L12 Fe3Pt, Pb(Pt), 1-in-8 replacement by PET-OMat-S (machine-learned potential) => substitutional energy 2.2 eV
Sn5C3 in #215, Bi(Sn) (4-fold site), 1-in-20 replacement by MACE-MPA-0 (machine-learned potential) => substitutional energy 0.8 eV